Mn substitution for Cu at the (101)[010] symmetric tilt GB in CuAl2 (θ phase), A = 0.92 nm² per solute by PBEsol (remark: not checked against measurements; a lower structure of the clean boundary exists) => segregation energy from a substitutional site in bulk CuAl2 (negative if bound) (most stable site) -0.10 eV